Simulation summary

| compound | symmetry | functional | energy at which direct absorption first reaches 1 per micrometre [eV] | computed absorption onset energy minus bandgap [eV] | energy at which direct absorption first reaches 10 per micrometre [eV] | direct optical absorption coefficient α at λ = 589 nm [per μm] | ideal solar cell efficiency η (thickness L = 0.5 μm, direct absorption) [%] |
|---|---|---|---|---|---|---|---|
| C$_7$H$_8$OS$_2$ | #29 | r2SCAN+rVV10 shifted to the HSE06 gap | 3.63 | 0.00 | 3.73 | 0.00 | 0.8 |
| At$_2$Ba$_7$H$_{12}$ | #174 | r2SCAN shifted to the HSE06 gap with spin–orbit coupling | 3.90 | 0.27 | 4.24 | 0.00 | 0.1 |
| Br$_5$CuRbY | #15 | r2SCAN+rVV10 shifted to the HSE06 gap | 3.66 | 0.07 | 4.08 | 0.00 | 0.7 |
| C$_6$H$_9$NO$_7$S | #2 | r2SCAN+rVV10 shifted to the HSE06 gap | 4.24 | 0.01 | 4.28 | 0.00 | 0.0 |
| RhPCl2 | P3m1 | r2SCAN+rVV10 shifted to the HSE06 gap | 3.32 | 0.42 | 3.39 | 0.00 | 1.8 |
| AsKO$_5$V | #33 | r2SCAN+U shifted to the HSE06 gap | 3.13 | 0.20 | 3.44 | 0.00 | 3.5 |
| C12H17N3O2 | P-1 | r2SCAN+rVV10 shifted to the HSE06 gap | 3.72 | 0.03 | 3.77 | 0.00 | 0.5 |
| AsCoLaO$_6$ | #5 | r2SCAN+U shifted to the HSE06 gap | 2.96 | 0.08 | 3.57 | 0.00 | 5.0 |